Q: What does rev-vdW-DF2 give for PtTaS2Se2 (C2/m, monoclinic)?
A: The formation energy is -0.61 eV per atom.

Q: What does LDA give for CaCdSb (P-62m)?
A: The formation energy is -0.59 eV per atom.

Task: estimate the GGA-PBE result for an atomically thin sheet of ScSbSe2Te2.
Answer: formation energy -0.56 eV per atom

Task: estimate the GGA-PBEsol result for Al3PAs2 (P3m1, trigonal).
Answer: formation energy -0.48 eV per atom

Q: What does r²SCAN give for ZrSiC2 (P63mc, hexagonal)?
A: The formation energy is -0.11 eV per atom.

Task: estimate the GGA-PBE result for lead zirconium niobium oxide (Pb2ZrNbO6) (P4/mmm, tetragonal) (remark: doubtful: it includes the strain energy of another functional's geometry).
Answer: formation energy -2.16 eV per atom

Task: estimate the r²SCAN result for Cr2CdS4 thiospinel (ferromagnetic order) (remark: doubtful: it includes the strain energy of another functional's geometry).
Answer: formation energy -0.97 eV per atom

Q: What does r²SCAN give for CdMnS2 (Cm)?
A: The formation energy is -0.95 eV per atom.